Computed values

1. BaSrLa<sub>8</sub>Mg<sub>2</sub> (space group #139): r²SCAN+SOC (remark: doubtful: it includes the strain energy of another functional's geometry) energy of mixing ΔE<sub>mix</sub> (reference states: SrLa<sub>4</sub>Mg and BaLa<sub>4</sub>Mg, both in space group P4/mmm) 1.460 meV per atom